First-principles data

[Y(SO4)(OH)(H2O)6](aq) (dodecahedral, singlet, ligand bound by 1 sulfuryl O; ligand, in any protonation state: sulfate) was studied in ωB97M-V/SMD//B3LYP-D4 with no outer waters, where its WBO(Y–O, ligand sulfuryl) equals 0.39, its WBO(Y–OH) equals 0.67, its smallest Wiberg bond order among the Y–OH2 bonds equals 0.25 and its max. WBI(Y–OH2) equals 0.29.